Computed values

Compound & Method & Singlet energy relative to the triplet [eV] \\
\hline
NV⁻ in 3C-SiC ([¹³C] = 2.75%, [²⁹Si] = 1%) & r²SCAN broken-symmetry total energies & 0.20 \\